RaZnPF (space group P4/nmm) by PET-MAD-S 1.6 (machine-learned potential) => c44 26.27 GPa, Poisson's ratio ν_H in the Hill approximation 0.323
CeC2, (110)-cut slab, about 10 Å thick, with Sr for the outermost Ce by DFT-PBEsol => average nearest-neighbor distance ⟨d_NN⟩ 1.683 Å, thickness between the outermost atoms 8.196 Å, nearest-neighbour distance from a substitution site to the rest of the slab 2.499 Å